Computed values

orthorhombic Cu3NbS4 (I222) by HSE06, on the structure from r²SCAN+rVV10 => HSE06 electronic dielectric constant 7.59
hexagonal CaGa2N2 (P6_3/mmc) by HSE06, on the structure from r²SCAN => HSE06 electronic dielectric constant 6.65